a regular Si-Si bond with added H near the interface of nitrided SiO2 on Si(001) (1.2 Å into the Si from interface 1) was studied in TASK (remark: one site in one model; shallow levels aren't counted), where its stable charge with the Fermi level at the VBM of Si equals 1 e and its stable charge with the Fermi level at the CBM of Si equals -1 e.